Crystal; Symmetry; Theory; Refractive index (589 nm, 14° from c); Refractive index n for 589 nm light polarised nearly normal to the b–c plane; RI at 589 nm (vibration direction 15° from b)
C21H24O8S2; P1, no. 1; r2SCAN+rVV10 shifted to the HSE06 gap; 1.66; 1.69; 1.80